Al-terminated Ni₂Al₃(10-11) with an adlayer of Cl atoms, 1.21 nm² cell
functional: optB88-vdW//rev-vdW-DF2
remark: not checked against measurements; the surface itself rearranges; at best metastable in rev-vdW-DF2; may be far too high, as forms that rebuild the surface were set aside
E_f per adsorbate at 12.4 nm⁻² (average, referenced to Cl₂(g)): -1.99 eV

RhCp/Rh(100), 1.16 nm² cell
functional: optB88-vdW//rev-vdW-DF2
remark: not checked against measurements
integral formation energy per adsorbate at 0.9 nm⁻², Rh(s)/CH₄(g)/H₂(g) references: 4.48 eV
integral formation energy per adsorbate at 1.7 nm⁻², Rh(s)/CH₄(g)/H₂(g) references: 4.41 eV
integral formation energy per adsorbate at 2.6 nm⁻², Rh(s)/CH₄(g)/H₂(g) references: 4.56 eV
integral formation energy per adsorbate at 3.4 nm⁻², Rh(s)/CH₄(g)/H₂(g) references: 4.53 eV

layer of adsorbed CH₃C on the Al/Cu-terminated (001) facet of η2-CuAl (lattice axes ordered b < c < a), 1.23 nm² cell
functional: rev-vdW-DF2
remark: not checked against measurements
average formation energy per adsorbate with respect to CH₄ and H₂ gases, 0.8 adsorbates/nm²: 2.16 eV
average formation energy per adsorbate with respect to CH₄ and H₂ gases, 4.1 adsorbates/nm²: 2.19 eV

OH adlayer on the Al/Ru-terminated RuAl(110) surface, 1.01 nm² cell
functional: rev-vdW-DF2
remark: not checked against measurements; the surface itself rearranges
average formation energy per adsorbate with respect to H₂O and H₂ gases, 13.8 adsorbates/nm²: -0.69 eV
average formation energy per adsorbate with respect to H₂O and H₂ gases, 15.8 adsorbates/nm²: -0.61 eV

adlayer of CH on the Al-terminated (110) facet of ZrAl₃ in the D0₂₃ structure, 1.47 nm² cell
functional: RPBE//rev-vdW-DF2
remark: not checked against measurements; the surface itself rearranges; at best metastable in rev-vdW-DF2
average formation energy per adsorbate with respect to CH₄ and H₂ gases, 12.2 adsorbates/nm²: 2.25 eV